First-principles data

* thermal-mode ALD Rh on Rh(211) (precursor: Rh(CH2CHCH2)3, co-reactant: NH3), doses: 10 Pa for 2 s then 100 Pa for 10 s, with 5 s purges: a mean-field microkinetic model on rev-vdW-DF2 (worse than guessing on published processes) (remark: this model missed its lab check; every site acts as a step edge in the model; the precursor already loosens a ligand as it lands; the model has no sink for the precursor's carbon, so any that stays limits growth; self-limited growth, with solid C favoured) net Rh growth per cycle (300 °C) 0.42 atoms/nm²
* thermal ALD of RhSi on Si-terminated MnP-type RhSi(011) (axes b < a < c) from [RhCl(PF3)2]2, then SiHCl3, then H2, doses: 10 Pa for 2 s then 100 Pa for 10 s then 100 Pa for 10 s, with 5 s purges: a mean-field microkinetic model on r²SCAN+rVV10//rev-vdW-DF2 (worse than guessing on published processes) (remark: this model missed its lab check; growth from the precursor alone may be false; some by-products' volatility is assumed; saturation is unsure, as dense layers rebuild the surface; no growth of RhSi, with solid Rh2P favoured; that may be false, as this functional puts deposition too far uphill; not yet steady) net Rh growth per cycle (200 °C) 0.011 atoms/nm², net Si growth per cycle (200 °C) 0.00 atoms/nm²